DFT results

Formula  Space group  Method  Result
SrLa2TeO7  P21/c  DFT-r2SCAN  V/N 14 Å³/atom
Ba3CaAl8  R3m  DFT-r2SCAN  stiffness matrix element C<sub>11</sub> 92.9 GPa; stiffness matrix element C<sub>12</sub> 24.4 GPa; stiffness matrix element C<sub>13</sub> 23.6 GPa; stiffness matrix element C<sub>33</sub> 91.9 GPa; stiffness matrix element C<sub>44</sub> 31.9 GPa; stiffness matrix element C<sub>14</sub> -2.0 GPa